Formula	Space group	Case	Functional	Remark	top zone-centre optical mode [cm⁻¹]
BaTe	Pm-3m	at 3 GPa	GGA-PBEsol	without LO-TO splitting	89
Tl2H2I3Br	Fmm2	+1% biaxial strain in the (001) plane, other dimensions held	GGA-PBEsol	without LO-TO splitting	1141
InGa₄P₂Bi₃	I4̄m2	-	GGA-PBEsol	without LO-TO splitting	293
FeIn₂Si	P6₃/mmc	-	PET-OMat-S (machine-learned potential)	doubtful: it relaxed to a cell whose proportions differ from the given one's by over 8%; without LO-TO splitting	314